compound & symmetry & case & functional & remark & Ta-rich equilibrium activation enthalpy of diffusion via V_Ta, with its most stable site as the zero of energy [eV] & equilibrium activation energy Q for diffusion via Ta vacancies in the N-rich limit, measured from its lowest-energy site [eV] \\
\hline
TaN & P-62m & dissolved Zr, rich limits set by the pure elements or spontaneous vacancies, ignoring other compounds & PBEsol on r2SCAN geometries & the same calculation in r2SCAN missed its lab check; may not be converged with the cell's size; this route is in doubt & 6.80 & 4.11 \\